DFT results

Crystal  Space group  Functional  Energy of formation [eV per atom]
ScPd15Cu4  P4/mmm, #123  DFT (r2SCAN)  -0.2
BaAg4Zn4  I4/m, #87  DFT (r2SCAN)  -0.1
Nb4GaB  P4/mcc, #124  DFT (r2SCAN)  -0.5
TaMn4Ga  F-43m, #216  DFT (r2SCAN)  0.0